Calculated properties

densified glassy SiO<sub>2</sub>, one NH3 molecule, at one cell's bottleneck, in a ring of 8 Si and 8 O atoms, centred 1.9 Å from the nearest atom of the undisturbed glass, closest contact H to O 1.99 Å by r2SCAN on r2SCAN+rVV10 geometries (remark: not checked against measurements; the glass is a bond-switching model) => energy barrier for permeation from the gas phase to the highest saddle point on the most favourable path through the glass 1.07 eV, activation energy for diffusion, from the most stable site to the top of the easiest path through the glass 1.41 eV